Calculations on KSbP2Se6 [P21] with r2SCAN+rVV10 yield a ΔE_hull of 0.0 meV per atom, a cohesive energy of 3.15 eV atom⁻¹, a volumetric mass density of 4.21 g/cm3 and a formation enthalpy with spin-orbit coupling of -0.441 eV atom⁻¹. Calculations on TiV3Ga2 [C2/m] with DFT (r2SCAN) yield a Ti 3d electron count per atom (filled states) of 2.9, a centre of gravity of the occupied Ti 3d states with respect to the Fermi energy of -1.52 eV, a V 3d electron count per atom (filled states) of 3.9, a centre of gravity of the occupied V 3d states with respect to the Fermi energy of -1.50 eV, a Ga 4s electron count per atom (filled states) of 1.1 and a centre of gravity of the occupied Ga 4s states with respect to the Fermi energy of -7.01 eV. With DFT (r2SCAN), we obtain for YPdGa6 [P4/mmm] an average QTAIM charge of Y of 1.67 e, an average QTAIM charge of Pd of -0.95 e and an average QTAIM charge of Ga of -0.12 e. Calculations on KNaScF5 [C2/c] with DFT (r2SCAN) yield a ΔE_hull of 45 meV per atom, a cohesive energy of 4.94 eV atom⁻¹ and a volumetric mass density of 2.56 g/cm3. Calculations on Tl2Ag2PtO6 [C2/m] with DFT (r2SCAN) yield an effective mass of electrons of 0.55 m₀. Calculations on Cs6Au3ClF2 [C2/m] with r2SCAN+rVV10 yield an average QTAIM charge of Cs of 0.82 e, an average QTAIM charge of Au of -0.76 e, an average QTAIM charge of Cl of -0.84 e and an average QTAIM charge of F of -0.89 e. Calculations on Ca2Pt2Au [C2/c] with DFT (r2SCAN) yield a stiffness matrix element C46 of 7.8 GPa. With DFT (r2SCAN), we obtain for SrCuIn5 [P4/mmm] a dNN(Cu–In) of 2.81 Å, a dNN(In–In) of 2.97 Å and a dNN(Sr–In) of 3.35 Å. With r2SCAN+rVV10, we obtain for the 119Sn Mössbauer spectrum of RbMgSnTe3 [P21/m] an isomer shift at Sn nuclei (CaSnO3 or SnO2 standard) of 2.80 mm/s, a Sn quadrupole splitting of -0.11 mm/s, a Vzz at the Sn nucleus of 1.28 ×10²¹ V/m² and a quadrupole asymmetry parameter for tin of 0.19. Calculations on BaLa2Ta2N6 [I4/mmm] with DFT (r2SCAN) yield an absolute value of the nuclear quadrupole coupling constant of lanthanum of 75.1 MHz, a highest nuclear quadrupole resonance frequency of lanthanum of 16.1 MHz, a Vzz at the Ta nucleus of 51.1 ×10²¹ V/m², a quadrupole asymmetry parameter for tantalum of 0.00, an absolute value of the nuclear quadrupole coupling constant of tantalum of 3919 MHz and a highest nuclear quadrupole resonance frequency of tantalum of 840 MHz. Calculations on SrMoO3 [P4/mmm] with hybrid DFT (HSE06) yield a calculated energy band gap of 0.00 eV. With DFT (r2SCAN), we obtain for Ta2NbIr [Ama2] an average QTAIM charge of Ta of 0.76 e, an average QTAIM charge of Nb of 0.79 e and an average QTAIM charge of Ir of -2.31 e. With DFT (r2SCAN), we obtain for LaAu2Zn4 [P42/mnm] a mean atomic volume of 18.6 Å3/atom. Calculations on K2AgF5 [C2/c] with DFT (r2SCAN) yield an effective mass of electrons along the crystallographic c axis of 0.28 m₀. With DFT (r2SCAN), we obtain for La2PtO4 [I4/mmm] an average QTAIM atomic volume of La of 17.9 Å^3, an average QTAIM atomic volume of Pt of 19.2 Å^3 and an average QTAIM atomic volume of O of 12.4 Å^3. With DFT (r2SCAN), we obtain for Mg4Pd2In5 [P2/m] (remark: metallic, and in good metals electrons carry most of the heat) a Pugh's ductility index (B/G) of 2.37, a longitudinal speed of sound of 3.77 km/s, a transverse sound velocity of 1.96 km/s, an average sound velocity of 2.19 km/s, a Debye characteristic temperature of 237 K and a theoretical minimum κL of 0.56 W/(m·K).